According to PET-OMat-S (machine-learned potential), BaLi3 [Pmmm, #47] has a lowest q = 0 optical phonon frequency ν_opt (minus sign if imaginary) of 96.96 1/cm. At the r2SCAN level, Cu2CdCl4 [P-42m, #111] shows a lowest q = 0 optical phonon frequency ν_opt (minus sign if imaginary) of 37.44 1/cm.